Calculated properties

1. m-HfO2, point defect Rh(i), net charge +2, spin state S = 1/2, defect symmetry ~Ci: PBEsol on HSE06 geometries net spin on all the Hf atoms 0.01 electrons, net spin on all the O atoms 0.28 electrons, net spin on all the Rh atoms 0.72 electrons
2. HfZrO4 (Pc, no. 7), Ta(Hf)-Si(Hf) associate, polar orthorhombic polymorph, (001) planes occupied alternately by hafnium and zirconium, defect with net charge 0, electron spin 1/2 and symmetry close to C1: r²SCAN on HSE06 geometries (remark: this charge is never the stable one) net spin on all the Hf atoms 0.02 electrons, net spin on all the O atoms 0.23 electrons, net spin on all the Si atoms 0.00 electrons, net spin on all the Ta atoms 0.62 electrons, net spin on all the Zr atoms 0.13 electrons